When the gas-phase protolysis Rh(EtCp)(cod) + HCl → Rh(cod)Cl + EtCpH (EtCpH: 1-ethylcyclopentadiene, cod: 1,5-cyclooctadiene) is calculated with transition-state theory with Eckart tunneling on PW6B95-D3(BJ)//ωB97X-D3(BJ) (remark: the same calculation in ωB97M-V missed its lab check on rates), the common logarithm of the high-pressure limiting rate coefficient in cm³ molecule⁻¹ s⁻¹ at 100 °C is -22.9, the common logarithm of the high-pressure limiting rate coefficient in cm³ molecule⁻¹ s⁻¹ at 200 °C is -20.9, the common logarithm of the high-pressure limiting rate coefficient in cm³ molecule⁻¹ s⁻¹ at 300 °C is -19.6 and the common logarithm of the high-pressure limiting rate coefficient in cm³ molecule⁻¹ s⁻¹ at 400 °C is -18.7.
When the reactant complex of the gas-phase ligand exchange TaI5 + SiH(CH3)3 → TaHI4 + SiI(CH3)3 (singlet) is calculated with ωB97X-D3(BJ), the r(Ta–I) of the scissile bond is 2.67 angstrom, the Mayer bond order of the Ta–I bond broken in the reaction is 1.19, the r(Si–H) of the scissile bond is 1.52 angstrom, the Mayer bond order of the Si–H bond broken in the reaction is 0.58, the Ta–H distance (bond formed in the reaction) is 1.97 angstrom and the Ta–H Mayer BO (bond made in the reaction) is 0.26.
When Si at an interstitial site in tetragonal ordered In0.5Al0.5P (P-4m2) is calculated with DFT-r2SCAN (remark: the spin is unsure; a lower state may be missing; the guest may have taken a host atom's site), the number of unpaired electrons (q = +4) is 0.0.
We ran DFT-r2SCAN on an O atom (bonded to 2 In and 2 Ga; 2.39 Å from the defect) at an O vacancy with one H 3.5 Å away (charge -1; as H on metal; the missing O was bonded to 1 In and 2 Ga; the metals nearest to the vacant site are In at 1.5 Å, Ga at 1.7 Å, In at 2.6 Å, Ga at 2.9 Å and Ga at 3.2 Å) in amorphous multicomponent oxide with In, Ga and Zn cations in a mole ratio of 1:2:1 (remark: such values missed their lab check; a learned potential made the glass; metals trap two of the electrons, and in HSE06 such forms are almost never as stable as charge +1) and found that its ¹⁷O quadrupole coupling C_Q (eQV_zz/h) is 2.95 MHz and its electric field gradient asymmetry parameter is 0.83.
We ran LAK on r2SCAN geometries on an O atom (bonded to 1 In and 2 Ga; 2.90 Å from the defect) at interstitial H (charge +1; as a hydroxyl; nearest metals Ga at 2.3 Å, Ga at 2.4 Å, In at 2.5 Å, Ga at 3.0 Å and In at 3.0 Å) in amorphous InGaO_x (In/Ga = 1/2) (remark: such values missed their lab check; a learned potential made the glass; the sign means little, as η is near 1) and found that its ¹⁷O quadrupole coupling C_Q (eQV_zz/h) is -2.26 MHz.
We ran RPBE on r2SCAN geometries on Ag_i migration in cubic niobium carbide NbC (Fm-3m) (remark: not checked against measurements; the ideal crystal is unstable in this method) and found that its 3D migration barrier is 3.29 eV, its transition-state solution energy of Ag, highest saddle, vs. elemental bulk Ag is 11.91 eV, its E_int − E_min, with E_int for the true interstitial and E_min for the lowest-energy form, on a host site is 1.48 eV and its interstitial migration energy Em along a path that never takes a substitutional site is 1.80 eV.
When cubic BN (100) (F-43m) (slab thickness 18.0 Å, surface cell 1×1, ions relaxed, plane spacing d = 0.90 Å at the cut, as-cut terminations B and N, N side, B atom at depth 0.75 Å (outermost atom at 0)) is calculated with DFT-r2SCAN (remark: may depend on the slab's thickness), the atomic displacement along the outward surface normal from the bulk-truncated position is 0.04 angstrom, the lateral atomic relaxation from the bulk-truncated position is 0.00 angstrom, the q_Bader is 2.25 e, the nearest B–N separation is 1.486 angstrom and the atomic magnetic moment is 0.02 Bohr magnetons.
We ran PBEsol ΔSCF on r2SCAN+rVV10 geometries on an O atom (bonded to O, and to Hf of the surface; accepting an H bond from N) of intact adsorbed O3 on aminated m-HfO2(001) surface with bridging NH2 and bridging OH coverages of 3.8 and 3.8 nm⁻², respectively (areal coverage of 0.95 per square nanometer) (remark: its lab check passed, but had no case like this; the surface is metastable, as it has a lower form; at best metastable, as a reacted form is lower; a bond of the surface opens) and found that its binding energy Eb of the oxygen 1s level with respect to the vacuum level of the surface without adsorbates (calibrated to one measured line) is 535.91 eV and its EB(O 1s) − EB(substrate O 1s) is 1.10 eV.